Simulation summary

| Formula | Symmetry | Case | Functional | Remark | Result |
|---|---|---|---|---|---|
| polar orthorhombic (Pca21) HfO$_{2}$ with Al on 6.25% of the cation sites and compensating vacancies on 1.56% of the O sites | - | (111) layer under equibiaxial strain of +1%, one Hf$_{30}$Al$_{2}$O$_{63}$ special quasi-random cell, domain-wall-free switching with interchange of spacer and polar sublayers | GGA-PBEsol | not checked against measurements | switching barrier 59.8 meV per formula unit; energy of the reversed state relative to the start, with the dopants left in place 25.4 meV per formula unit; spontaneous polarization (half the charge switched along c) 43.2 μC/cm² |
| regular O atom near the a-Al$_{2}$O$_{3}$/a-InGaZn$_{4}$O$_{7}$ interface | - | 5.1 Å into the amorphous Al2O3 from interface 2, total charge +1, reaction: O-H → H on another O, sought towards the channel's middle | HISS | one path at one site in one model; the products have a lower arrangement; not checked against measurements | reverse barrier 0.71 eV; reaction energy (final less initial state) 0.98 eV |
| α-quartz SiO$_{2}$ | P3$_{2}$21, trigonal | $\mathrm{B_{Si}}$–$\mathrm{V_{O}}$ pair, total magnetization (μB): 0 for q = +1, 1 for q = 0, metastable minimum for q = +1 | r²SCAN | the carrier changes its orbital on the way; one vibration describes it poorly; such barriers missed their lab check, and real ones can be far lower | classical capture barrier from the configuration-coordinate curves (hole capture at charge 0) 0.07 eV; Marcus capture barrier (hole capture at charge 0) 0.01 eV |
| indium gallium oxide (amorphous, 3 In per 1 Ga) | - | O atom (bonded to 1 In and 2 Ga at 1.87 to 2.35 Å), defect-free, melt-quenched sample 1 | r²SCAN with semicore states | such values missed their lab check; a learned potential made the glass | quadrupole coupling C_Q of ¹⁷O 4.59 MHz |
| palladium–tin neutral-atom pair in isolation | - | lowest-lying state found, measured from the free-atom dissociation limit | scalar-relativistic MP2 | not checked against measurements | interaction energy (0.7 Å apart) 1067.0 eV; interaction energy (0.8 Å apart) 636.8 eV; interaction energy (0.9 Å apart) 399.9 eV; interaction energy (1 Å apart) 257.5 eV; interaction energy (1.1 Å apart) 167.7 eV; interaction energy (1.2 Å apart) 108.6 eV |
| aqueous etch step in which OH⁻ breaks the Si-O bond of the SiF$_{3}$-OSi(CH$_{3}$)$_{3}$ cluster (a model for a silylated oxide or low-k layer) | - | with 3 extra explicit water molecules and 1 M etchant, via an associative route | PBE0-D3(BJ)/SMD//B3LYP-D4 | this method missed its lab check | Gibbs energy of the reactant complex relative to the separated reactants (25 °C) 35.7 kJ/mol; Gibbs energy of the first intermediate relative to the separated reactants (adduct, 25 °C) -54.9 kJ/mol; Gibbs energy of the second transition state relative to the separated reactants (Si-O forms, 25 °C) -13.4 kJ/mol; Gibbs energy of the second intermediate relative to the separated reactants (adduct, 25 °C) -14.8 kJ/mol; Gibbs energy of the third transition state relative to the separated reactants (2 H transfers, 25 °C) 18.5 kJ/mol; Gibbs energy of the third intermediate relative to the separated reactants (adduct, 25 °C) -2.0 kJ/mol |
| the reaction Ni(iPr-amd)2(g) + 2 SiH4(g) → NiSi2(s) + 2 CH3CH(CH3)NC(CH3)NC(CH3)CH3(g) + 5 H2(g) | - | iPr-amd: N,N'-diisopropylacetamidinate | ωB97M(2) with measured sublimation enthalpies and rev-vdW-DF2's formation energy of the solid | the same calculation in ωB97M-V missed its lab check | reaction enthalpy at 298 K -0.52 eV |
| formation of cyclo[C(CH$_{2}$CH$_{2}$)CHCHCHCH]* and OH* from adsorbed ethylcyclopentadienyl and O* on Ru(10$\bar{1}$1) | - | - | optB88-vdW//rev-vdW-DF2 | not checked against measurements | reaction energy (each species adsorbed separately) 0.32 eV |
| the reactant complex of the gas-phase ligand exchange SiH(CH3)3 + Al(CH3)3 → Si(CH3)4 + AlH(CH3)2 | - | singlet | r²SCAN-D4//ωB97X-D3(BJ) | not checked against measurements | enthalpy at 298 K relative to the separated reactants -32.4 kJ/mol |
| the reaction O2* → 2 O* on Cu(111) | - | - | optB88-vdW//rev-vdW-DF2 | not checked against measurements | reaction energy (each species adsorbed separately) -2.51 eV |
| m-HfO$_{2}$ | - | point defect $\mathrm{F_{O}}$, O_3c site, charge state q = +1 | r²SCAN | - | on-site force constant of F (softest direction) 3.2 eV/Å²; on-site force constant of F (intermediate direction) 8.9 eV/Å²; on-site force constant of F (stiffest direction) 15.8 eV/Å² |
| W | Pm$\bar{3}$n, cubic | point defect $\mathrm{H_{i}}$, H absorbed from H$_{2}$ gas into its preferred site, coordinated to 4 W | r²SCAN | - | solution energy (without zero-point energy) 0.53 eV; solution energy (with zero-point energy) 0.63 eV |